Bi$_{3}$Se$_{4}$ (R-3m, rhombohedral), V$_{Se}^{0}$ (6-fold site), supercell of 28 atoms, under bismuth-rich conditions / PBE+D3(BJ) / E$_{f}$ 0.07 eV
HfO2 (P42/nmc), neutral Hf interstitial, 24-atom cell, Hf-rich / PBE (remark: doubtful) / E$_{f}$ 4.98 eV
InAl4 (I4/mmm), neutral B interstitial, 25-atom cell, In-rich / LDA (remark: doubtful: it includes the strain energy of another functional's geometry) / E$_{f}$ 0.90 eV
gallium selenide, V$_{Se}^{0}$ in a sheet, supercell of 36 atoms, under selenium-rich conditions / WC (remark: doubtful: it includes the strain energy of another functional's geometry) / E$_{f}$ 2.70 eV
Mo$_{4}$Se$_{5}$S$_{3}$ (Cm, monoclinic), V$_{Se}^{0}$ (site 2 of 5), 24-atom supercell, referenced to the pure elements / PET-OMat-S (machine-learned potential) (remark: doubtful: it includes the strain energy of another functional's geometry) / E$_{f}$ 2.64 eV
Pb$_{2}$K (Fd-3m, cubic), V$_{K}^{0}$, supercell of 24 atoms, under potassium-rich conditions / PBE / E$_{f}$ 1.47 eV
Sb$_{4}$Se$_{3}$Te$_{3}$ (P-1, triclinic), V$_{Sb}^{0}$ (next to 2 Se and 4 Te), 30-atom supercell, referenced to the pure elements / PBE+D3(BJ) (remark: doubtful) / E$_{f}$ 1.54 eV
aluminum nitride, V$_{N}^{0}$ in a sheet, supercell of 32 atoms, under nitrogen-rich conditions / PBE (remark: doubtful) / E$_{f}$ 4.94 eV
Mo$_{2}$SSe$_{3}$ (P-6m2, hexagonal), V$_{Se}^{0}$ (site 2 of 3), 36-atom supercell, referenced to the pure elements / PBE+D3(BJ) / E$_{f}$ 2.93 eV
strontium disilicide (Pnma, orthorhombic), V$_{Sr}^{0}$ (9-fold site), supercell of 24 atoms, under silicon-rich conditions / PBE+D4 (remark: doubtful: it includes the strain energy of another functional's geometry) / E$_{f}$ 3.56 eV
VGe3 (Pm-3n), neutral V vacancy, 32-atom cell, Ge-rich / PET-OMat-S (machine-learned potential) / E$_{f}$ 1.48 eV
In$_{4}$ZnCdO$_{8}$ (F-43m, cubic), Li$_{i}^{0}$, 28-atom supercell, referenced to the pure elements / rSCAN (remark: doubtful: it includes the strain energy of another functional's geometry) / E$_{f}$ -0.18 eV
ZnHgCd$_{2}$Te$_{4}$ (P3m1, trigonal), Cd$_{Zn}^{0}$, 32-atom supercell, referenced to the pure elements / r2SCAN / E$_{f}$ -0.14 eV
GaAlAg$_{2}$Te$_{4}$ (I-4, tetragonal), Al$_{i}^{0}$, 32-atom supercell, referenced to the pure elements / PBE (remark: doubtful) / E$_{f}$ 0.99 eV
C14 Ru$_{2}$Sc, V$_{Ru}^{0}$ (site 2 of 2), supercell of 36 atoms, under ruthenium-rich conditions / vdW-DF-cx (remark: doubtful: it includes the strain energy of another functional's geometry) / E$_{f}$ 2.87 eV
In$_{2}$CS (R3m, rhombohedral), V$_{In}^{0}$ (4-fold site), 28-atom supercell, referenced to the pure elements / PBEsol / E$_{f}$ 2.43 eV
CdPbSeTe (R3m, rhombohedral), Se$_{Te}^{0}$, +3% biaxial strain in the (0001) plane of the ordered structure, 28-atom supercell, referenced to the pure elements / PBEsol / E$_{f}$ -0.30 eV
4H-NbSe2 (P-6m2), neutral Se vacancy (site 3 of 4), 36-atom cell, Se-rich / LDA (remark: doubtful: it includes the strain energy of another functional's geometry) / E$_{f}$ 2.46 eV
Zr$_{2}$CN (P4/mmm, tetragonal), V$_{Zr}^{0}$ (next to 6 N), 48-atom supercell, referenced to the pure elements / PBE / E$_{f}$ 3.17 eV
SiGe$_{5}$N$_{8}$ (Pm, monoclinic), V$_{N}^{0}$ (site 6 of 8), 28-atom supercell, referenced to the pure elements / SevenNet-l3i5+D3(BJ) (machine-learned potential) / E$_{f}$ 2.77 eV
Pt2SSe3 (P3m1), neutral Se vacancy (site 1 of 3), 24-atom cell, from the pure elements / PBE+D3(BJ) / E$_{f}$ 2.09 eV
silver perrhenate (I4$_{1}$/a, tetragonal), V$_{Ag}^{0}$, 24-atom supercell, referenced to the pure elements / r2SCAN / E$_{f}$ 1.89 eV
Ge3N4 (I-43d), neutral Ge interstitial, 28-atom cell, Ge-rich / MACE-MPA-0 (machine-learned potential) / E$_{f}$ 6.93 eV
VNbLu$_{2}$O$_{8}$ (I-4, tetragonal), Vac$_{Lu}^{0}$ (site 1 of 2), 24-atom supercell, referenced to the pure elements / PBEsol (remark: doubtful) / E$_{f}$ 14.58 eV